Calculated properties

Q: What does HSE06 at r2SCAN's lattice give for gold on a lattice site paired with carbon in an interstitial position in Si (charge -2, Cs symmetry, local vibrational mode: the 2nd highest of 2)?
A: The harmonic mode frequency ω (64-site supercell, Brillouin zone sampled at one point) is 708 cm-1.

Task: estimate the HSE06-D3(BJ) result for the band of the bend of OH bonded to Si (mixed with the Si-O stretch of OH bonded to Si; the 3rd highest in wavenumber of 4 such; 2 modes per cell) on amorphous SiO2 with 4.1 OH per nm² (1.5 nm² cell) (remark: such values missed their lab check in r2SCAN+rVV10; one small patch, and a learned potential made the glass).
Answer: harmonic freq. (intensity-weighted avg.) 996 cm-1